Simulation summary

With DFT-HSE06, we obtain for an N-decorated O vacancy near the SiO<sub>2</sub>/Si(001) interface in model 3 (at a depth of 1.8 Å in amorphous SiO<sub>2</sub> from interface 1) (remark: one site in one model; the defect moves or rebonds away from this site; its depth differs with its charge; this method missed its lab check) an isotropic Si-29 hyperfine coupling of the atom with the most spin (charge state 0) of -307.8 MHz.
With DFT-HSE06, we obtain for the SiO<sub>2</sub>/4H-SiC(1-100) interface with one nearby C atom replaced by Si (4H-SiC side of interface 2, depth 2.1 Å, site with 4 Si neighbors) (remark: one site in one model; its depth differs with its charge; this method missed its lab check) an isotropic Si-29 hyperfine coupling of the atom with the most spin (charge state +3) of -376.2 MHz.
Calculations on Si on Al's site near the interface of amorphous Al2O3 on amorphous SiO2 (4.9 Å into the amorphous Al2O3 from interface 2, at a site bonded to 5 O) with DFT-HSE06 (remark: one site in one model; this method missed its lab check) yield an isotropic Si-29 hyperfine coupling of the atom with the most spin (charge state 0) of -1602.2 MHz.
Calculations on V_N + Cl near the Si<sub>2</sub>N<sub>2</sub>O/Si(001) interface (0.2 Å from interface 1 on the Si side) with DFT-HSE06 (remark: one site in one model; this method missed its lab check) yield an isotropic Si-29 hyperfine coupling of the atom with the most spin (charge state +1) of -182.8 MHz.